DFT results

## a-InGaZnO₄ obtained at a quenching rate of 270 K ps⁻¹, O atom (bonded to 1 Ga and 2 Zn; to 1 Ga and 3 Zn without the defect; 2.23 Å from the defect) at interstitial H (charge +1; as a hydroxyl; nearest metals Ga at 2.4 Å, Zn at 2.5 Å, Zn at 2.6 Å, In at 2.9 Å and Zn at 2.9 Å)
HSE06 on r²SCAN geometries results
remark: such values missed their lab check; a learned potential made the glass; includes a lasting rearrangement of the glass
C_Q (e²qQ/h) of ¹⁷O: 4.39 MHz